Computed values

formula & symmetry & method & lattice constant a [Å] & lattice constant b [Å] & lattice constant c [Å] & density [g/cm³] & mean distance to the nearest neighbour [Å] & mean distance from Sc to its 14 nearest neighbours [Å] \\
\hline
ScAgGa & Cmcm & DFT-r2SCAN & 4.460 & 7.718 & 6.421 & 6.689 & 2.725 & 3.059 \\